Crystal & Symmetry & System & Functional & Remark & ⁹¹Zr dipolar hyperfine term T (A∥ = a$_{iso}$ + 2T) [MHz] \\
\hline
monoclinic O$_2$Zr & P2$_1$/c & Cl-Y pair ($\mathrm{Cl_{O}}$–$\mathrm{Y_{Zr}}$), charge +1, spin 1/2, on the O site with 3 Zr at a mean 2.09 Å, about C1 symmetry, nucleus: Zr with 6 O at 2.02 to 2.30 Å and 1 Cl at 2.47 Å, 2.3 Å from the atom with the most spin & r2SCAN on HSE06 geometries & this charge is never the stable one; the isotropic part lacks core polarization; in a test radical the isotropic part was over 25% off the all-electron value & -0.43 \\